First-principles data

Task: estimate the HSEsol result for TiFeGa (I4mm) (on the lattice of VFeGa).
Answer: computed band gap 0.0 eV

Task: estimate the r2SCAN+D3(BJ) result for Ga4Al4Te3SeS4 (P3m1) (under uniaxial strain of -3% in the [11-20] direction).
Answer: m_e* 0.51 m₀

Task: estimate the vdW-DF result for tellurium hexafluoride (Im-3m) (pressurized to 6 GPa) (remark: without LO-TO splitting).
Answer: highest Γ-point phonon frequency 664 cm⁻¹

Task: estimate the DFT-r2SCAN result for Ti3Mn2Pd (P4/mmm).
Answer: volumetric mass density 7.181 g/cm³, mean nearest-neighbour distance 2.568 Å, unit-cell edge length a 3.016 Å, lattice parameter c 9.150 Å and average Ti-site bond length (first coordination sphere) 2.765 Å